KVSe2(001) in No. 15, film 10.4 angstroms in thickness / PBEsol / mean NN distance: 2.543 Å / geometric slab thickness excluding atomic radii: 8.724 Å / shortest nearest-neighbor distance: 2.244 Å